DFT results

compound & symmetry & theory & ΔEf [eV/atom] \\
\hline
ZrNbSb & I4/mmm, tetragonal & r²SCAN & -0.63 \\
La7Sn3 & C2/m & r²SCAN & -0.63 \\
Mg3Ag7Ga2 & I4/mmm, tetragonal & r²SCAN & -0.11 \\
Ba6NpO8 & Fm-3m, cubic & r2SCAN+U & -3.02 \\